Calculated properties

1. WCl5 (C2/m): rev-vdW-DF2 (remark: open d shells are described poorly without a U) closest Cl–Cl separation 3.105 Å, nearest Cl–W separation 2.255 Å, closest W–W separation 3.103 Å
2. gas-phase dissociative ionization e⁻ + PH2(SMe) → PH(SMe) + H⁺ + 2 e⁻: CCSD(T)//ωB97X-D3(BJ) (remark: not checked against measurements) thermochemical reaction threshold ΔE(0 K) 16.73 eV